At the PBEsol level, As substituting for Si (5-fold site) in Ca2Zn4GeSi3 in C222 (1 in 9) shows a substitution energy of -0.39 eV.

According to r2SCAN, the (100) surface of YNbAsO in P4/nmm (7.9 Å film) has a specific surface energy of 1.60 J m-2.